Calculated properties

RPBE run on Cl on the Ru site at the Σ3 (112)[1-10] symmetric tilt grain boundary of CsCl-type RuAl, solute coverage 1.15 atoms/nm² (remark: not checked against measurements) finished: segregation energy at the most favorable site relative to the corresponding bulk RuAl site, negative if segregating = -0.83 eV